First-principles data

bare W(110) surface, reaction Si2Cl6 → Si(SiCl3)Cl2* + Cl* at a full inhibitor layer of (dimethylamino)trimethylsilane (bound by SiMe3(NMe2) → SiC5H14N* + ½ H2; 2.0 per nm²), in-plane cell area 1.48 nm², pressure of the gas 10 Pa; transition-state theory on optB88-vdW//r2SCAN+rVV10 (remark: not checked against measurements; from a constrained structure, not a true saddle; other bonds change too; the inhibitors move aside, over an unknown barrier; the top may be a constrained point on the way into the layer; with estimated vibrations); log10(k_rev/s⁻¹) at 400 °C: -14.1
clean TiN(100), reaction RuO4 → RuO3* + O* at a full inhibitor layer of trimethoxy(propyl)silane (bound by Si(nPr)(OMe)3 → SiC5H13O2* + CH3O*; 1.7 per nm²), less one molecule per cell,, in-plane cell area 1.78 nm², pressure of the gas 10 Pa; transition-state theory on optB88-vdW//r2SCAN+rVV10 (remark: not checked against measurements; from a constrained structure, not a true saddle; other bonds change too; with estimated vibrations); log10(k_rev/s⁻¹) at 250 °C: 5.5
bare Ru(0001) surface, reaction SiH2(NEt2)2 → SiH(NEt2)2* + H* (SiH2(NEt2)2 = bis(diethylamino)silane) at a full inhibitor layer of aniline (bound by aniline → C6H6N* + ½ H2; 1.9 per nm²), less one molecule per cell,, in-plane cell area 1.57 nm², pressure of the gas 10 Pa; transition-state theory on rev-vdW-DF2//r2SCAN+rVV10 (remark: not checked against measurements; from a constrained structure, not a true saddle; with estimated vibrations); log10(k_rev/s⁻¹) at 250 °C: 11.0; log10 of the reaction probability at 250 °C: 0.0